Calculated properties

monoclinic VHf₃O₈ in C2/m by DFT-PBEsol => max. atomic spin moment ms 0.809 μB
rhombohedral TiSiC₂ in R3m, neutral vacancy on the Ti sublattice, supercell size: 28 atoms by DFT-PBE => max. atomic spin moment ms 0.352 μB